First-principles data

r²SCAN gives CaPtAs2O8 (space group C2/m) (-1% biaxial strain in the (001) plane) a calculated smallest direct gap of 2.204 eV. GGA-PBEsol gives Ga2SeTe2 (space group No. 8) a volume of 28.9 Å³/atom.